r²SCAN+D3(BJ)-ATM predicts that BaI4 (space group P-1) (remark: doubtful: it includes the strain energy of another functional's geometry) has an energy of formation of -1.52 eV/atom.
HSE06 predicts that Y-site Zr in YSc4Hf (space group Amm2) (1 of 6 replaced) has a density of states within about 0.4 eV of the Fermi level of 1.113 states/eV per atom.
HSE06 gives a neutral Cu interstitial defect in ZrVO4 (space group P2/c) (24-atom supercell, referenced to the pure elements) (remark: doubtful: it includes the strain energy of another functional's geometry) a defect formation energy of 2.99 eV.
MS0 predicts that a two-dimensional crystal of In2SiS3 (space group P-1) (number of layers: 1) has an electron affinity of 2.64 eV.
optB88-vdW gives Se-site P (site 2 of 2) in Zr3S3Se2Te (space group P3m1) (doped with 25% phosphorus) a density of states within about 0.4 eV of the Fermi level of 0.226 states/eV per atom.
optPBE-vdW predicts that Rb2NaHoF6 (space group I4/m) has a largest spin moment on one atom of 3.856 μB.
r2SCAN gives the (100) surface of ScNiSi3 (space group Cmmm) (7.6 Å film) a mean distance to the nearest neighbour of 2.357 Å, a distance between the film's outermost nuclei of 6.008 Å and a shortest distance between two atoms of 2.186 Å.
LDA predicts that the (001) surface of alpha-Sr2CrO4 (space group I4/mmm) (18.8 Å film) has a work function of 2.73 eV.
AM05 predicts that Sc-site Bi (8-fold site) in Sc5Si3 (space group P63/mcm) (doped with 10% bismuth) has a density of states within about 0.4 eV of the Fermi level of 0.723 states/eV per atom.
HSE06 gives the (311) facet of Fe3Ge (space group Pm-3m) (6.5 Å thick) a density of states within about 0.2 eV of the Fermi level of 0.346 states/eV per atom, a spin polarisation near the Fermi level of -4.73 % and a largest spin moment on one atom of 3.098 μB.
HSE06 gives CuIn2 (space group Fm-3m) a density of states within about 0.4 eV of the Fermi level of 0.291 states/eV per atom.
SevenNet-l3i5 (machine-learned potential) gives Hf2TiVN4 (space group R-3m) a lowest optical phonon at the zone centre (negative if imaginary) of 77.99 cm⁻¹.
r2SCAN gives a neutral Al vacancy defect in a sheet of GaAlSe3 (cell size N_atoms = 60) a net spin moment of the cell of 3 μB and a largest spin moment on one atom of 0.411 μB.
BEEF-vdW predicts that a (010)-cut slab of TiNi5 (approx. thickness 10 Å, Cu instead of the outermost Ni) has a work function of 4.79 eV.
PBEsol+DMFT gives a sheet of NbFe2Te3 (space group P21/m) (2 layers) a calculated band gap of 0.00 eV.
HSE06 predicts that Sr5Au2O8 (space group I4/mmm) has a calculated band gap of 3.01 eV.